DFT results

Compound  Functional  Tc (aniso. Eliashberg) [K]
δ-Ni3Sb  anisotropic Eliashberg theory in PBEsol  0.0